Computed values

| Compound | Symmetry | System | Method | Remark | Result |
|---|---|---|---|---|---|
| Cu₃V | Fm3̄m, no. 225 | - | GGA-PBEsol | - | lowest Γ-point phonon frequency excluding acoustic modes (imaginary reported as negative) 183.3 1/cm |
| VMoSe₄ | P6̄m2, no. 187 | - | rVV10 | - | lowest Γ-point phonon frequency excluding acoustic modes (imaginary reported as negative) 23.00 1/cm |
| SrBa₄O₅ | I4/m, no. 87 | - | GGA-PBEsol | - | lowest Γ-point phonon frequency excluding acoustic modes (imaginary reported as negative) 52.14 1/cm; direction-averaged optical dielectric constant 4.226; static refractive index n(0) averaged over directions 2.056; linear birefringence (e-ray index minus o-ray index) 0.004 |
| Al₂NaLiS₄ | I4̄, no. 82 | - | PET-MAD-S 1.6 (machine-learned potential) | - | lowest Γ-point phonon frequency excluding acoustic modes (imaginary reported as negative) 112.6 1/cm |
| GaAlTe₃ | Cc, no. 9 | +1% biaxial strain in the (100) plane | r²SCAN | - | lowest Γ-point phonon frequency excluding acoustic modes (imaginary reported as negative) 36.75 1/cm |
| LuYLi₆As₄ | C2/m, no. 12 | +2% biaxial strain in the (100) plane | r²SCAN | - | lowest Γ-point phonon frequency excluding acoustic modes (imaginary reported as negative) 78.58 1/cm |
| Zr₃PtSSe₇ | P3m1, no. 156 | - | rVV10 | - | lowest Γ-point phonon frequency excluding acoustic modes (imaginary reported as negative) 17.41 1/cm |
| ZnMgSe₂ | R3m, no. 160 | - | MACE-MPA-0 (machine-learned potential) | - | lowest Γ-point phonon frequency excluding acoustic modes (imaginary reported as negative) 52.53 1/cm |
| TiVMo2O6 | R3 | +3.6% biaxial strain in the (0001) plane | PET-OMat-S (machine-learned potential) | - | lowest Γ-point phonon frequency excluding acoustic modes (imaginary reported as negative) 154.9 1/cm |
| Sc₂AgLiS₄ | I4̄, no. 82 | - | GGA-PBEsol | - | lowest Γ-point phonon frequency excluding acoustic modes (imaginary reported as negative) 48.44 1/cm; direction-averaged optical dielectric constant 5.873; static refractive index n(0) averaged over directions 2.424; linear birefringence (e-ray index minus o-ray index) -0.003 |
| TiMn₂CdO₆ | R3, no. 146 | on the lattice of CdMn2SnO6 | r²SCAN | - | lowest Γ-point phonon frequency excluding acoustic modes (imaginary reported as negative) 113.7 1/cm |
| LiI | P3̄m1, no. 164 | +1% uniaxial strain along [1-100], other dimensions held | vdW-DF2 | - | lowest Γ-point phonon frequency excluding acoustic modes (imaginary reported as negative) 45.46 1/cm |
| CrTaSiC₃ | P3m1, no. 156 | - | HSE | - | lowest Γ-point phonon frequency excluding acoustic modes (imaginary reported as negative) 89.79 1/cm |
| Mg₅SeTe₄ | I4̄m2, no. 119 | - | GGA-PBEsol | - | lowest Γ-point phonon frequency excluding acoustic modes (imaginary reported as negative) 37.23 1/cm; direction-averaged optical dielectric constant 5.497; static refractive index n(0) averaged over directions 2.345; linear birefringence (e-ray index minus o-ray index) 0.004 |
| Pb₂PtCaO₆ | Cmmm, no. 65 | +1.5% uniaxial strain along [100] | MACE-MPA-0 (machine-learned potential) | - | lowest Γ-point phonon frequency excluding acoustic modes (imaginary reported as negative) 65.26 1/cm |
| AlNaS₂ | R3̄m, no. 166 | - | GGA-PBEsol | doubtful | lowest Γ-point phonon frequency excluding acoustic modes (imaginary reported as negative) 158.0 1/cm |
| Ti₄Se₅ | I4/m, no. 87 | - | GFN1-xTB (tight binding) | - | lowest Γ-point phonon frequency excluding acoustic modes (imaginary reported as negative) 47.93 1/cm |
| Al₂GaAs₃ | I4̄m2, no. 119 | at 1 GPa | GGA-PBEsol | - | lowest Γ-point phonon frequency excluding acoustic modes (imaginary reported as negative) 75.67 1/cm; mean phonon thermal conductivity κ_ph at a temperature of 300 K 36.20 W m⁻¹ K⁻¹; lattice thermal conductivity κ_⊥ (normal to c) at 300 K 40.00 W m⁻¹ K⁻¹; mean κ_lat of the monoisotopic crystal at T = 300 K 36.51 W m⁻¹ K⁻¹ |
| TiMoSeTe3 | P3m1 | - | r²SCAN+rVV10 | - | lowest Γ-point phonon frequency excluding acoustic modes (imaginary reported as negative) 21.47 1/cm |
| Ti6SeO5 | P-62m | - | CHGNet 0.3.0 (machine-learned potential) | - | lowest Γ-point phonon frequency excluding acoustic modes (imaginary reported as negative) -48.98 1/cm |
| Sr₂LiPO | P4/mmm, no. 123 | - | GGA-PBEsol | - | lowest Γ-point phonon frequency excluding acoustic modes (imaginary reported as negative) 67.24 1/cm |
| MoNb₄Ta | Cmmm, no. 65 | -2% uniaxial strain along [100] | r²SCAN | - | lowest Γ-point phonon frequency excluding acoustic modes (imaginary reported as negative) 113.5 1/cm |
| CuAu₃ | I4/mmm, no. 139 | +2.4% biaxial strain in the (100) plane, other dimensions held | EAM (force field) | - | lowest Γ-point phonon frequency excluding acoustic modes (imaginary reported as negative) 72.41 1/cm |
| RuB2 | Pmmn | +1.5% shear strain between [001] and [100] | r²SCAN | - | lowest Γ-point phonon frequency excluding acoustic modes (imaginary reported as negative) 139.7 1/cm |
| Heusler AlNi₂Ta | - | +0.5% biaxial strain in the (001) plane | HSE | - | lowest Γ-point phonon frequency excluding acoustic modes (imaginary reported as negative) 131.1 1/cm |
| Mg₄CsPAs₂ | P4/mmm, no. 123 | -1% biaxial strain in the (100) plane | MACE-MPA-0 (machine-learned potential) | - | lowest Γ-point phonon frequency excluding acoustic modes (imaginary reported as negative) 33.44 1/cm |
| Nb₂Ta₂GeSi | P4mm, no. 99 | on the lattice of Ta2Zr2GeSi | PET-OMat-S (machine-learned potential) | - | lowest Γ-point phonon frequency excluding acoustic modes (imaginary reported as negative) 59.77 1/cm |
| Cd₂Mg₂Ca | I4/mmm, no. 139 | on the lattice of CaMg2Zn2 | HSE | - | lowest Γ-point phonon frequency excluding acoustic modes (imaginary reported as negative) 77.43 1/cm |
| Zn₄CdSe₄Te | Imm2, no. 44 | at 1.5 GPa | HSE | - | lowest Γ-point phonon frequency excluding acoustic modes (imaginary reported as negative) 36.14 1/cm |
| AuCrLu₂C | P4/mmm, no. 123 | at 4 GPa | SevenNet-0 (machine-learned potential) | - | lowest Γ-point phonon frequency excluding acoustic modes (imaginary reported as negative) -101.1 1/cm |
| AuCs₂As | Cmcm, no. 63 | - | r²SCAN | - | lowest Γ-point phonon frequency excluding acoustic modes (imaginary reported as negative) 31.33 1/cm |
| AlGa₃In₂Sb₆ | Pmm2, no. 25 | - | PET-MAD-S 1.6 (machine-learned potential) | - | lowest Γ-point phonon frequency excluding acoustic modes (imaginary reported as negative) 37.47 1/cm; mean phonon thermal conductivity κ_ph at a temperature of 300 K 13.32 W m⁻¹ K⁻¹; mean κ_lat of the monoisotopic crystal at T = 300 K 13.43 W m⁻¹ K⁻¹ |